[r²SCAN+rVV10//rev-vdW-DF2] reaction Ru(cymene)(chd)* → Ru(chd)* + cymene* on Ru(0001) precovered with 5.0 H per nm², 1.59 nm² cell, chd: 1,3-cyclohexadiene, cymene: p-cymene (remark: the same calculation in rev-vdW-DF2 missed its lab check on clean surfaces' barriers; the search may have missed a lower arrangement of the layer; DFT didn't follow the whole path): transition-state energy relative to the adsorbed reactant = 1.07 eV
[r²SCAN+rVV10//rev-vdW-DF2] dissociation of adsorbed HCOOH into adsorbed CHOH and O on Rh(111) at an EtCp precoverage of 1.9 nm⁻², supercell area of 1.57 nm² (remark: the same calculation in rev-vdW-DF2 missed its lab check on clean surfaces' barriers; the slab's lower magnetic state isn't used): transition-state energy relative to the adsorbed reactant = 0.93 eV, ETS − E(separately adsorbed products) = 0.70 eV
[RPBE//rev-vdW-DF2] SiIOC(CH3)(CHC(CH3)(O))* → SiOC(CH3)(CHC(CH3)(O))* + I* on Ni/Si-terminated NiSi(010) (axes b < a < c) (remark: the saddle has no imaginary mode on a rigid slab): transition-state energy relative to the adsorbed reactant = 0.77 eV
[RPBE//rev-vdW-DF2] reaction IrCp(CO)2* → Ir(cyclo[CCHCHCHCH])(CO)2* + H* on Ir(111) precovered with 5.6 NH per nm², supercell area of 1.61 nm² (remark: the layer rearranges into a lower form than its reference; the layer has a lower arrangement that the search missed; counts from the reactant's rearranged layer; the top may be too high, as its layer is in a higher form than the reactant's; the search may have missed a lower arrangement of the layer): transition-state energy relative to the adsorbed reactant = 1.59 eV
[optB88-vdW//rev-vdW-DF2] the reaction MoO2(acac)2* → MoO(acac)2* + O* on Mo(110) precovered with 1.7 acac per nm², 1.75 nm² cell, acac: acetylacetonate (remark: the same calculation in rev-vdW-DF2 missed its lab check on clean surfaces' barriers; the saddle has no imaginary mode on a rigid slab; the layer rearranges into a higher form than its reference, and a lower one may exist; the search may have missed a lower arrangement of the layer): transition-state energy relative to the adsorbed reactant = 1.04 eV, apparent activation barrier, referenced to the gas-phase reactant = -4.52 eV, ΔETS relative to the clean surface (gas-phase reference for both) = 1.24 eV
[rev-vdW-DF2] elementary step CH2N* + * → HCN* + H* on NiAl(100) with Al termination (remark: this method missed its lab check; the barrier may be too low, as DFT didn't follow the whole path): transition-state energy relative to the adsorbed reactant = 0.68 eV